We ran r²SCAN+rVV10 on rhombohedral I6RbTa (space group R-3) and found that its theoretical density is 5.32 g cm⁻³, its formation energy ΔE_cp relative to the most competing phases is 16 meV atom⁻¹ and its cohesive energy E_c is 3.06 eV atom⁻¹.

We ran DFT (r2SCAN) on BaSc2S4 (space group Pnma) and found that its theoretical density is 3.69 g cm⁻³, its formation energy ΔE_cp relative to the most competing phases is -20 meV atom⁻¹ and its cohesive energy E_c is 5.44 eV atom⁻¹.

When monoclinic CaSb2 (space group P21/m) is calculated with r²SCAN+rVV10, the theoretical density is 5.47 g cm⁻³, the formation energy ΔE_cp relative to the most competing phases is -2 meV atom⁻¹, the cohesive energy E_c is 3.32 eV atom⁻¹ and the electronic density of states at the Fermi level N(E_F) is 0.20 per eV per atom.

When Ruddlesden–Popper O10Ru3Sr4 (space group Cmce) is calculated with DFT (r2SCAN), the theoretical density is 6.20 g cm⁻³, the formation energy ΔE_cp relative to the most competing phases is -1 meV atom⁻¹, the cohesive energy E_c is 5.38 eV atom⁻¹ and the electronic density of states at the Fermi level N(E_F) is 0.16 per eV per atom.

We ran DFT (r2SCAN) on Mg4HgS5 (space group R3m) and found that its theoretical density is 3.26 g cm⁻³, its formation energy ΔE_cp relative to the most competing phases is 38 meV atom⁻¹ and its cohesive energy E_c is 3.56 eV atom⁻¹.

When hexagonal CTeZr2 (space group P63/mmc) is calculated with r²SCAN+rVV10, the theoretical density is 7.39 g cm⁻³, the formation energy ΔE_cp relative to the most competing phases is -31 meV atom⁻¹, the cohesive energy E_c is 6.63 eV atom⁻¹ and the electronic density of states at the Fermi level N(E_F) is 0.20 per eV per atom.

We ran DFT (r2SCAN) on trigonal Hf2MgN3 (space group P-3m1) and found that its theoretical density is 10.35 g cm⁻³, its formation energy ΔE_cp relative to the most competing phases is 38 meV atom⁻¹, its cohesive energy E_c is 6.54 eV atom⁻¹ and its electronic density of states at the Fermi level N(E_F) is 0.16 per eV per atom.

When rhombohedral Fe7Mn6 (space group R-3m) is calculated with DFT (r2SCAN), the theoretical density is 7.17 g cm⁻³, the formation energy ΔE_cp relative to the most competing phases is 35 meV atom⁻¹, the cohesive energy E_c is 3.97 eV atom⁻¹ and the electronic density of states at the Fermi level N(E_F) is 0.52 per eV per atom.

When triclinic Ir7O48Sr24Y (space group P-1) is calculated with DFT (r2SCAN), the theoretical density is 6.23 g cm⁻³, the formation energy ΔE_cp relative to the most competing phases is 32 meV atom⁻¹, the cohesive energy E_c is 5.25 eV atom⁻¹ and the electronic density of states at the Fermi level N(E_F) is 0.17 per eV per atom.

We ran r²SCAN+rVV10 on tetragonal SbScTi (space group P4/nmm) and found that its theoretical density is 5.72 g cm⁻³, its formation energy ΔE_cp relative to the most competing phases is -25 meV atom⁻¹, its cohesive energy E_c is 4.81 eV atom⁻¹ and its electronic density of states at the Fermi level N(E_F) is 0.73 per eV per atom.

We ran DFT (r2SCAN) on orthorhombic CTiV3 (space group Pnma) and found that its theoretical density is 5.87 g cm⁻³, its formation energy ΔE_cp relative to the most competing phases is 82 meV atom⁻¹, its cohesive energy E_c is 5.58 eV atom⁻¹ and its electronic density of states at the Fermi level N(E_F) is 0.68 per eV per atom.

We ran DFT (r2SCAN) on cubic Cu2LiSi (space group Fm-3m) and found that its theoretical density is 5.81 g cm⁻³, its formation energy ΔE_cp relative to the most competing phases is 10 meV atom⁻¹, its cohesive energy E_c is 3.72 eV atom⁻¹ and its electronic density of states at the Fermi level N(E_F) is 0.22 per eV per atom.